Simulation summary

Crystal; Space group; Case; Method; Remark; Result
IrGe4; #152; Bi-for-Ge substitution (Bi_Ge) (site 2 of 3), 1 in 24; DFT (LDA); doubtful: it includes the strain energy of another functional's geometry; ΔE_sub 0.74 eV
Na2CdSnCl6; #146; neutral Na vacancy (V_Na) (site 2 of 2), 40-atom cell; DFT-HSE06; -; "computed largest spacing between adjacent energy levels near the Fermi level 3.260 eV; computed highest occupied to lowest unoccupied eigenvalue gap 0.000 eV"
Sr2RuAgO6; #146; Eu-for-Sr substitution (Eu_Sr) (6-fold site), 1 in 8; DFT-PBEsol; -; "lattice parameter a 5.794 Å; unit-cell edge length c 13.51 Å; average distance from the dopant site to its 6 nearest neighbors 2.363 Å; volumetric strain based on volume per atom -0.062 %"
ScHf5C6; #12; Zr-for-Hf substitution (Zr_Hf) (site 1 of 3), 1 in 20; PET-MAD-S 1.6 (machine-learned potential); -; ΔE_sub 0.15 eV
ordered Sn0.5Ge0.5Se; #31; Al-for-Sn substitution (Al_Sn), 25% Al; r2SCAN+rVV10; -; "total magnetization of the cell 1 μB; maximum site-projected spin moment 0.176 μB"
MoGeO2; #166; -; DFT-PBEsol; -; bulk elastic modulus 160 GPa
V2Sn; I4/mmm; (101) surface, 6.1 Å film; DFT-PBEsol; -; DOS within ~0.2 eV of E_F 1.113 states/eV per atom
BaIr2Sn2; -; (010) surface slab, about 12 Å thick (on the ordered crystal's own axes), with Ge for the outermost Sn; SOGGA; -; workfunction 3.75 eV